First-principles data

[PET-OMat-S (machine-learned potential)] Ti6TeS (Amm2), Amm2 order with 67% unlike pairs: configurational energy relative to the ordered Amm2 structure containing 0% unlike pairs = 3.092 meV per atom
[DFT-LDA] Ga3Ir3NbTa2 (Ama2, orthorhombic) (remark: doubtful: it includes the strain energy of another functional's geometry): configurational energy relative to the ordered Amm2 structure containing 0% unlike pairs = 0.140 meV per atom